Within r2SCAN, CoPtNi6 intermetallic in Fm-3m (remark: doubtful: it includes the strain energy of another functional's geometry) is found to have an E_form of -0.04 eV atom⁻¹.

ordered In0.75Ga0.25P in R3m (+2% uniaxial strain along [0001]) was studied in GFN1-xTB (tight binding), where its strain energy equals 3.217 meV/atom and its σ (uniaxial, tension positive) equals 2.016 GPa.